{"formula": "YIrZn", "sg": "Cmcm", "case": "Pt substituting for Ir, 1 in 12", "xc": "vdW-DF", "remark": "doubtful: it includes the strain energy of another functional's geometry", "substitution energy [eV]": -0.82}
{"formula": "Ca2Ga2O5", "sg": "Ima2", "case": "substitutional Cu on the Ga site (6-fold site), sublattice concentration 1/8", "xc": "DFT (LDA)", "remark": "doubtful: it includes the strain energy of another functional's geometry", "substitution energy [eV]": 3.96}